Simulation summary

At the AM05 level, a neutral Mg vacancy in Mg2Au4CuSn in R-3m (32-atom cell) shows a N(E) within ~0.4 eV of EF of 0.295 states/eV per atom.
According to r2SCAN meta-GGA, Sb_As in Pb3Zr5As in P63/mcm (1/4 substitution) has a N(E) within ~0.4 eV of EF of 0.485 states/eV per atom.
According to GGA-PBEsol, Po in R-3m has a N(E) within ~0.4 eV of EF of 0.609 states/eV per atom.
At the HSE06 hybrid DFT level, Al6Fe in Cmcm shows a N(E) within ~0.4 eV of EF of 0.240 states/eV per atom.
According to HSE06 hybrid DFT, V_S^{0} in a sheet of tantalum carbosulfide (35-atom simulation cell) has a N(E) within ~0.4 eV of EF of 0.203 states/eV per atom.
At the HSE06 hybrid DFT level, a (10-10) thin film of cesium bromide (thickness ≈ 13 Å, K substituted for the outermost Cs) shows an IP of 6.2 eV.
At the r2SCAN+SOC level, Rh2YAs2(100) surface in P4/nmm (6.2 Å slab) shows a N(E) within ~0.2 eV of EF of 0.721 states/eV per atom.
According to GGA-PBEsol, As_P in FeMnBaP2 in I-4m2 (1/10 substitution) has a N(E) within ~0.4 eV of EF of 0.831 states/eV per atom, a spin polarisation in the vicinity of the Fermi level of -37.96 %, a total spin moment per cell of 6.596 Bohr magnetons and a largest local spin magnetic moment μ_spin of 1.162 Bohr magnetons.